Y₅Fe₂Ag [I4/mcm]; r2SCAN; maximum spin moment within an atomic sphere: 2.55 Bohr magnetons; energy of the lowest competing magnetic order relative to the lowest altermagnetic order: -109 meV per magnetic atom